Simulation summary

[DFT-r2SCAN] DyMgPd in No. 189: L* (CIELAB colour) = 82, a* value = -4, CIE b* = 12, C*_ab = 13
[DFT-r2SCAN] HfZr2Sb2 in P4/mbm: C_abs/V of a small sphere in water (400–700 nm) = 15 μm²/μm³, C_abs/V of a small sphere in water (700–1350 nm) = 5.0 μm²/μm³
[DFT-r2SCAN] Al3Mg3PtSi2 in No. 189: worst-axis ρ_0λ = 25.9 ×10⁻¹⁶ Ω m²
[DFT-r2SCAN] Ir3NiRu2 in No. 11: Drude plasma frequency = 4.82 eV, rms band velocity at the Fermi level = 3.68 ×10⁵ m/s, λ × ρ_0 = 8.53 ×10⁻¹⁶ Ω m², lowest free-carrier plasma energy = 4.27 eV, maximum plasma frequency = 5.48 eV, ρλ product along the best axis = 7.04 ×10⁻¹⁶ Ω m²
[DFT-r2SCAN] Ni2PtSn in No. 123: ħω_p (intraband, unscreened) = 2.41 eV, smallest principal value of unscreened ħω_p = 2.25 eV, lowest plasmon energy = 15.68 eV, Q_LSP (−ε′/ε″) at 633 nm = 0.42, solar absorptivity of the opaque material = 36 %, VLT (10 nm film) = 20 %
[r2SCAN+rVV10] Sr2BiAlTe5 in Cmc21: formation enthalpy = -1.13 eV per atom
[r2SCAN+U+rVV10] Br4ClMnTl2 in No. 123: average Bader volume per Tl atom = 31.9 Å^3, average Bader volume per Mn atom = 10.1 Å^3, average Bader volume per Br atom = 34.8 Å^3, average Bader volume per Cl atom = 25.4 Å^3
[r2SCAN+rVV10] Cl6CsNaPu in No. 163: on-site magnetic moment m_Pu = 3.85 μB
[DFT-r2SCAN] La2Rh4Sb3 in No. 64: volume = 20.6 Å³ per atom
[DFT-r2SCAN] Al2CuIr2PdTi2 in No. 115: Fermi-level density of states g(E_F) in the presence of SOC = 0.63 per eV per atom
[DFT-r2SCAN] CuPd12Zn3 in No. 123: reflectance at 450 nm = 61 %, reflectance at 550 nm = 63 %, reflectance at 633 nm = 65 %, reflectance at 650 nm = 66 %
[DFT-r2SCAN] Ba3Ga4Pt2 in No. 12: formation enthalpy = -0.73 eV per atom
[r2SCAN+rVV10] Ca3I8Tl2 in No. 12: average Bader volume per Tl atom = 34.1 Å^3, average Bader volume per Ca atom = 14.6 Å^3, average Bader volume per I atom = 53.3 Å^3
[DFT-r2SCAN] AlGa2Ru3 in No. 65: Ru 4d contribution to N(E_F) in states per eV per Ru atom = 1.49, Ga 4s contribution to N(E_F) in states per eV per Ga atom = 0.008, Ga 4p contribution to N(E_F) in states per eV per Ga atom = 0.13, Al 3p contribution to N(E_F) in states per eV per Al atom = 0.14
[DFT-r2SCAN] HfInZn2 in No. 123: L* (CIELAB colour) = 78, a* value = -2, CIE b* = 2, C*_ab = 3
[DFT-HSE06] CaAgAlF6 in P-31c: calculated VBM–CBM gap = 5.19 eV
[DFT-r2SCAN] ordered Hf0.2Ti0.8Ru in No. 123: formation enthalpy = -0.82 eV per atom
[DFT-r2SCAN] ordered Hf0.25Zr0.5Ti0.25 in No. 119: number of 5d electrons per hafnium atom in filled states = 3.0, barycentre of the filled part of the Hf 5d band referenced to the Fermi energy = -1.48 eV, number of 4d electrons per zirconium atom in filled states = 3.2, barycentre of the filled part of the Zr 4d band referenced to the Fermi energy = -1.47 eV, number of 3d electrons per titanium atom in filled states = 2.7, barycentre of the filled part of the Ti 3d band referenced to the Fermi energy = -1.15 eV
[r2SCAN+U] O12Pu3Rb4Sr in No. 229: total magnetic moment per atom = 0.30 μB per atom
[r2SCAN+U] KBa2CeF8 in I-4m2: saturation magnetization = 0.053 T
[DFT-r2SCAN] Sr2InZrS5 in Cmc21: energy above the ground-state hull = 94 meV/atom, cohesive energy E_c = 4.71 eV per atom, calculated density = 4.23 g/cm3
[DFT-r2SCAN] AgAl3Co2 in No. 123 (remark: metallic, and in good metals electrons carry most of the heat): Wiedemann–Franz electronic thermal conductivity at 300 K = 54 W/(m K), K/G = 1.74, longitudinal sound velocity v_L = 6.21 km s⁻¹, transverse sound velocity = 3.54 km s⁻¹, average speed of sound = 3.94 km s⁻¹, Debye characteristic temperature = 498 K, minimum lattice contribution to the thermal conductivity = 1.3 W/(m K)
[DFT-r2SCAN] Mg3Ir3Ga2B in P-62m: calculated VBM–CBM gap = 0.00 eV
[DFT-r2SCAN] GaMg7 in No. 139: bulk modulus = 42 GPa
[r2SCAN+rVV10] Ba5P6Sn2 in No. 55, tin-119 Mössbauer spectra: Sn isomer shift relative to CaSnO3 or SnO2 = 1.59 mm/s, Sn Mössbauer ΔE_Q = 0.64 mm/s, main component V_zz of the EFG tensor at Sn = -7.26 ×10²¹ V/m², (V_xx − V_yy)/V_zz at the Sn site = 0.58
[DFT-r2SCAN] IrB in P4/nmm: average Bader volume per Ir atom = 16.0 Å^3, average Bader volume per B atom = 5.4 Å^3
[r2SCAN+U] V3O5F in C2/m: calculated VBM–CBM gap = 0.00 eV
[r2SCAN+rVV10] Ag3Bi4InSr2 in No. 115: calculated VBM–CBM gap = 0.00 eV
[r2SCAN+U shifted to the HSE06 gap] Ba3MnMo2O9 in C2: calculated absorption onset relative to the band gap = 0.90 eV, energy at which direct absorption first reaches 10 per micrometre = 1.88 eV, direct absorption coefficient at 589 nm = 21 per μm, ideal solar cell efficiency η (thickness L = 0.5 μm, direct absorption) = 12.2 %
[r2SCAN+rVV10] Bi2La3Se in No. 164: bulk modulus = 59 GPa
[DFT-r2SCAN] HfZrSbP in P-3m1: Fermi-level density of states g(E_F) in the presence of SOC = 0.22 per eV per atom
[DFT-r2SCAN] RbLa(NH2)4 in C2/c: electron effective mass for density of states calculations = 0.50 m_0, CB effective density of states at 300 K = 8.9e+18 per cm³, spacing of the two lowest CBs = 1.33 eV, hole effective mass = 3.4 m_0, DOS effective mass m*_DOS (holes) = 3.1 m_0, VB effective density of states at 300 K = 1.4e+20 per cm³